Simulation summary

Task: estimate the DFT-PBEsol result for Al$_{7}$P$_{2}$As$_{3}$Sb$_{2}$ [R3m].
Answer: energy of formation -0.34 eV/atom

Task: estimate the DFT-HSE06 result for Mg3Ir2Ag [P4/mmm].
Answer: energy of formation -0.35 eV/atom

Task: estimate the DFT-HSE06 result for CsCuF$_{5}$ [Immm].
Answer: energy of formation -1.60 eV/atom

Task: estimate the SevenNet-l3i5 (machine-learned potential) result for BaMgOS [P63mc].
Answer: energy of formation -2.14 eV/atom